crystal	symmetry	system	theory	result
rhombohedral RuLaSr<sub>2</sub>O<sub>6</sub>	No. 148	ε<sub>biax</sub> = +3% in the (11-20) plane	MACE-MPA-0 (machine-learned potential)	energy relative to the unstrained cell 13.88 meV/atom; mean in-plane stress, positive in tension 4.654 GPa
rhombohedral GeSnSSe	No. 160	+2% (0001) biaxial strain, out-of-plane dimension fixed	LDA	energy relative to the unstrained cell 7.484 meV/atom; mean in-plane stress, positive in tension 2.586 GPa
WMo5N6	C2/m	+2% uniaxial strain along [010], other dimensions held	PET-OMAD-S (machine-learned potential)	energy relative to the unstrained cell 5.963 meV/atom; uniaxial stress, positive in tension 9.598 GPa
Hf5TiN6	P4/mmm	+2% uniaxial strain along [100], other dimensions held	PET-OMAD-S (machine-learned potential)	energy relative to the unstrained cell 5.985 meV/atom; uniaxial stress, positive in tension 8.512 GPa